compound  case  method  remark  slope of the formation energy with tensile biaxial strain in the (001) plane (charge +1, Fermi level at the valence band top) [meV/%]  slope of the formation energy with tensile strain under uniaxial stress along [100] (charge +1, Fermi level at the valence band top) [meV/%]
baddeleyite (ZrO2)  C-for-O substitution paired with a Sc-for-Zr substitution, minimum-energy configuration at every charge state  HSE06 hybrid DFT  the supercell may bias an open shell's anisotropy; not checked against measurements  -11  -27